First-principles data

Q: What does r2SCAN+U give for Bi4Lu2Pb2O11 [Cm, #8]?
A: The bulk modulus K is 67 GPa.

Q: What does r2SCAN+U+rVV10 give for the CrNaF6 (001) surface [Pnma, #62]?
A: The surface energy is 0.25 J m-2.

Task: estimate the PBEsol result for Zr8Ge8Sb2AsTe5 [Cmm2].
Answer: formation enthalpy -0.82 eV/atom

Task: estimate the r2SCAN+rVV10 result for the (01-11) surface of ZnHfN2 [P3m1] (remark: may be polar).
Answer: surface energy 1.97 J m-2

Q: What does r2SCAN give for the (110) surface of NiBe3 [Fm-3m] (no spin)?
A: The surface energy is 2.26 J m-2.

Q: What does r2SCAN give for the (331) surface of Nb3Re [Fm-3m]?
A: The work function is 4.06 eV.

Q: What does r2SCAN give for Ca6ZrO8 [Cmc21]?
A: The net magnetic moment μ is 0.00 μ_B/atom.

In experiments on CuReO4 (phase not stated), the density is 5.7 g/cm³.
Q: What does r2SCAN give for copper(I) perrhenate (CuReO4) [P2/c, #13]?
A: The crystal density is 7.97 g/cm³, the energy relative to the most stable decomposition products is -3 meV atom⁻¹ and the crystal binding energy relative to isolated atoms is 5.24 eV/atom.

Task: estimate the HSE06 result for SnGa4ZnSi3O15 [P21/m, #11].
Answer: computed band gap 4.15 eV

Q: What does r2SCAN give for CuIr2B2 [C2, #5]?
A: The V/N is 13.8 A^3/atom.

Q: What does r2SCAN give for NaAg3Ge2O6 [P63/mcm]?
A: The net magnetic moment μ is 0.00 μ_B/atom.

Task: estimate the r2SCAN result for the (051) surface of Ho3Cu3AlSi2 [Amm2].
Answer: surface energy 1.58 J m-2